Formula, Case, Method, Remark, Result
near-interfacial O_i defect in an a-HfO2/a-Al2O3 stack, "depth of 1.5 Å in amorphous Al2O3 from interface 1, 2 O neighbor(s) in charge state +2, 2 Al and 1 Hf neighbor(s) in charge state -2", HISS, one site in one model; not converged with the cell's size; the same calculation in HSE06 missed its lab check, (0/-2) charge transition level above the VBM of amorphous HfO2 2.52 eV
O vacancy with added N near the amorphous HfO2/amorphous SiO2 interface, "within non-crystalline HfO2, 0.3 Å from interface no. 1", DFT (r2SCAN), one site in one model; the glass itself may hold the carrier; the same calculation in HSE06 missed its lab check, (+2/+1) charge transition level above the VBM of amorphous HfO2 0.20 eV; (+1/-1) charge transition level above the VBM of amorphous HfO2 0.77 eV